Computed values

With PBEsol on HSE06 geometries, we obtain for the Hᵢ-Hᵢ associate in alpha-quartz silica [P3₂21] (charge -1, spin 1/2, about C2 symmetry, nucleus: O with 2 Si at 1.58 to 1.69 Å, 2.61 Å from the atom with the most spin, mean of 2 alike) (remark: this charge is never the stable one) an isotropic ¹⁷O hyperfine constant A_iso of -5.17 MHz, a ¹⁷O anisotropic HFCC A_aniso (A∥ = A_iso + 2A_aniso) of -3.78 MHz, a ¹⁷O nuclear quadrupole coupling e²Qq/h of -5.10 MHz and a spin-up minus spin-down electron count in the atom's Voronoi cell of 0.024 electrons.